[r2SCAN+rVV10] p(2×2) asymmetric-dimer phase of clean Si0.5Ge0.5(100), surface Si atom (bonded to 2 Si and Ge, and to O of the adsorbate; 0.6 Å below the adsorbate-free surface's top heavy atom) beside intact adsorbed acetylacetone (enol), coverage 0.82 per nm² (remark: one random arrangement of the alloy): smallest bonded Si–Si distance = 2.35 Å, d_max(Si–Si) = 2.37 Å, d(Si–Ge) = 2.42 Å, bond length between surface Si and adsorbate O = 1.69 Å
[r2SCAN+rVV10] clean C54-TiSi2(001) slab, surface Si atom (bonded to 2 Si and 4 Ti, and to P of the adsorbate; 0.1 Å below the adsorbate-free surface's top heavy atom; one of 2 alike) beside reacted PCl3 (split into P (on Si and Ti) and 3 × Cl (on Ti)), coverage 0.64 per nm² (remark: the thin slab distorts; the surface is metastable, as it has a lower form; other products may be lower): smallest bonded Si–Si distance = 2.46 Å, d_max(Si–Si) = 2.49 Å, length of the shortest silicon–titanium bond = 2.55 Å, longest Si-Ti bond distance = 2.93 Å, bond length between surface Si and adsorbate P = 2.22 Å
[r2SCAN+rVV10] Si(100)-(2×1), with one H on each dimer atom, surface Si atom (bonded to 4 Si, and to Co of the adsorbate; 1.3 Å below the adsorbate-free surface's top heavy atom) beside the adsorbed product of the step Si-H* + CoCp(CO)2 → Si-Co(CO)2* + CpH, coverage 0.85 per nm² (remark: the product may have lower forms): smallest bonded Si–Si distance = 2.35 Å, d_max(Si–Si) = 2.36 Å, bond length between surface Si and adsorbate Co = 2.38 Å